DFT results

TaNi2P2 [P-3m1, trigonal] by MACE-MPA-0 (machine-learned potential) => energy of formation -0.65 eV per atom